PBEsol on rescaled r2SCAN geometries run on TaP (tantalum phosphide) (I41md, #109), suspended (001)-oriented film, 1.71 nm in thickness,, 12 atomic layers thick, inequivalent surfaces, Ta termination on top, T = 300 K, current ∥ the more conductive in-plane ⟨100⟩ axis (remark: not checked against measurements; functionals differ widely on its moments) finished: ballistic conductance per width = 11.3 G₀/nm, ballistic conductance per cross-sectional area = 0.516 ×10¹⁵ S/m², ratio to the bulk's ballistic conductance per area = 10.1, ratio to the bulk's conductivity (at the same constant relaxation time) = 6.95
PBEsol on r2SCAN geometries run on an extra Na atom in amorphous CaMgSi2O6, charge +1, mean over cells (remark: not checked against measurements; a learned potential made the glass) finished: barrier to migrate 10 Å from its lowest site = 1.76 eV